Computed values

Compound; System; Method; Remark; In 1s binding energy shift in the initial-state approximation, relative to the In mean in the pristine film [eV]; Initial-state contribution to the In 1s binding energy shift, referenced to the same atom with no defect present [eV]
amorphous InGaZnO4 of low density (5.53 g/cm³); "In atom (bonded to 6 O; 3.57 Å from the defect) at interstitial H (charge +1; as a hydroxyl; nearest metals Ga at 2.4 Å, Ga at 2.5 Å, In at 2.7 Å, Ga at 2.8 Å and In at 3.5 Å)"; r²SCAN; "not checked against measurements; a learned potential made the glass; without the cell's charged background, about 0.2 eV higher per unit of positive charge; with the core hole its sign may differ"; 0.01; 0.10